- polar orthorhombic (Pca21) Hf0.5Zr0.5O2 with Ca on 6.25% of the cation sites and compensating vacancies on 3.12% of the O sites, stress-free, one quasi-random Hf15Zr15Ca2O62 cell: DFT-PBEsol (remark: not checked against measurements) VRH bulk modulus 203 GPa, Hill-averaged shear modulus 94 GPa
- amorphous In-Ga-Zn-O (In:Ga:Zn = 10:1:1), O atom (bonded to 4 In at 2.19 to 2.36 Å), melt-quench model no. 3, without defects: LAK on r²SCAN geometries (remark: such values missed their lab check; a learned potential made the glass) ¹⁷O NMR quadrupolar coupling parameter C_Q -1.31 MHz
- aqueous oxidation of the Si-Si bond of SiH2(OH)-SiH2PH2 (a cluster model of phosphorus-doped silicon) by H2O2, 3 additional explicit water molecules, 1 M etchant, stepwise oxidation: r²SCAN-D4/SMD//B3LYP-D4 (remark: this method missed its lab check) ΔG(separated reactants → reactant complex) at 25 °C 19.2 kJ/mol, free energy of intermediate 1 (adduct) at 25 °C with respect to the separated reactants 63.1 kJ/mol, relative Gibbs energy of TS2 (2 H transfers, 25 °C, separated reactants = 0) 67.8 kJ/mol, Gibbs free energy of the second intermediate (adduct) relative to the separated reactants at 25 °C 42.2 kJ/mol, Gibbs energy of the third transition state relative to the separated reactants (Si-O forms, Si-Si breaks, O-O breaks and 3 H transfers, 25 °C) 49.5 kJ/mol, free energy of the product complex with respect to the isolated reactants at 25 °C -512.1 kJ/mol
- SiHOC(CH₃)(CHC(CH₃)(O))* → acac* + SiH* on the Si-terminated PtSi(011) surface (b < a < c), acac: acetylacetonate: RPBE//rev-vdW-DF2 (remark: not checked against measurements) reaction energy for separately adsorbed reactants and products 0.34 eV
- the gas-phase reaction WH6 + NH3 → WH5(NH2) + H2: transition-state theory on ωB97M-V//PBE0-D3(BJ) (remark: not checked against measurements; the reactants first form a complex; the barrier from the reactants' complex may be much higher) log10 of the reaction frequency per molecule (s⁻¹) in 100 Pa of co-reactant at 200 °C 3.3, log10 of the reaction frequency per molecule (s⁻¹) in 100 Pa of co-reactant at 300 °C 3.3, log10 of the reaction frequency per molecule (s⁻¹) in 100 Pa of co-reactant at 400 °C 3.3
- Zr-substituted wurtzite Al₀.₇₅Sc₀.₂₅N (cation-site fraction 6.25%) with compensating cation vacancies (cation-site fraction 2.08%), (0001) epitaxial film, -2% biaxial strain, alloy modeled by one Al₃₂Sc₁₂Zr₃N₄₈ SQS: DFT-PBEsol (remark: not checked against measurements) c-axis longitudinal speed of sound under open-circuit conditions 8.57 km s⁻¹
- silicon (Si), zinc–vacancy pair (Zn_Si–V_Si), charge -1, spin 1/2, about Cs symmetry, nucleus: Si with 3 Si at 2.35 to 2.39 Å and 1 Zn at 2.73 Å, 5.51 Å from the atom with the most spin: r²SCAN on HSE06 geometries spin density integrated over the atom's Voronoi cell 0.177 electrons
- amorphous Ga₂O₃, Ga atom (bonded to 5 O at 1.89 to 2.06 Å), melt-quench model no. 1, without defects: HSE06 on r²SCAN geometries (remark: such values missed their lab check; a learned potential made the glass) ⁷¹Ga quadrupolar coupling constant C_Q -7.1 MHz
- protonolysis reaction NbBr₅(g) + HI(g) → NbBr₄I(g) + HBr(g): transition-state theory with Eckart tunneling on ωB97M-V//ωB97X-D3(BJ) (remark: this method missed its lab check on rates) high-pressure-limit log₁₀(reaction efficiency per collision) at 100 °C -8.1, high-pressure-limit log₁₀(reaction efficiency per collision) at 200 °C -7.3, high-pressure-limit log₁₀(reaction efficiency per collision) at 300 °C -6.7, high-pressure-limit log₁₀(reaction efficiency per collision) at 400 °C -6.2
- Pt(111) with adsorbed O₃: r²SCAN+rVV10//rev-vdW-DF2 (remark: the same calculation in rev-vdW-DF2 missed its lab check) adsorption energy (negative values indicate binding) -2.28 eV, formation energy (reference species: H₂O(g), H₂(g)) 6.98 eV
- a free-standing (110) film of 4 cation layers cut from rutile (P42/mnm) SnO2, at +2% biaxial strain, bare: r²SCAN+rVV10 (remark: this method missed its lab check) interlayer relaxation between cation layers 1 and 2 relative to the bulk (numbered from the surface, averaged over both faces) 1.5 %, interlayer relaxation between cation layers 2 and 3 relative to the bulk (numbered from the surface, averaged over both faces) -0.2 %
- polar orthorhombic (space group No. 29) HfO₂ co-substituted with Al (6.25% of cation sites) and Sc (6.25% of cation sites) plus compensating O-site vacancies (3.12% of O sites), zero stress, single Hf₂₈Al₂Sc₂O₆₂ SQS, single domain, axis 1 ∥ long axis, axis 3 ∥ P (fluorite reference): DFT-r2SCAN (remark: not checked against measurements; functionals disagree widely) d33,f of a substrate-clamped film along the c axis 1.75 pm/V
- isolated neutral K–Ag atom pair, lowest-lying state found, measured from the free-atom dissociation limit: scalar-relativistic MP2 (remark: not checked against measurements) interatomic potential at 2.2 Å -0.206 eV, interatomic potential at 2.4 Å -0.999 eV
- 4H-silicon carbide, fluorine–oxygen complex (F_C–Oᵢ), 4H polytype, quasi-cubic carbon site, 0 charge state, spin-1/2, approximately Cs symmetry: PBEsol on HSE06 geometries (remark: probably depends on the cell's size) spin population summed over all C atoms 0.24 electrons, spin population summed over all F atoms 0.02 electrons, spin population summed over all O atoms 0.02 electrons, spin population summed over all Si atoms 0.72 electrons
- cluster of 2 Cu atoms on the clean rutile TiO₂(110) surface, most favorable lying-down configuration: r²SCAN+rVV10 (remark: depends on the slab's thickness) d_min(Cu-Cu) in the cluster 2.34 Å, distance to the nearest surface O atom 2.02 Å, cluster charge by Bader (QTAIM) partitioning 0.45 e, cluster net spin magnetic moment from Hirshfeld analysis 0.0 μB, adhesion energy relative to the free cluster frozen in its supported geometry (positive = bound) 2.97 eV
- conversion of the ring species cyclo[C(CCH₂)CHCHCHCH]* to cyclo[C(CCH)CHCHCHCH]* with release of H* onto Al/Ir-terminated IrAl(110): harmonic transition-state theory on RPBE//rev-vdW-DF2 log₁₀ of the forward rate constant k_f (s⁻¹) at 200 °C 5.9, log₁₀ of the forward rate constant k_f (s⁻¹) at 300 °C 7.1, log₁₀ of the forward rate constant k_f (s⁻¹) at 400 °C 8.0, log10(k_rev/s⁻¹) at 300 °C, per site at unit coverages 3.5, reactive sticking coefficient at 300 °C (log10) -2.0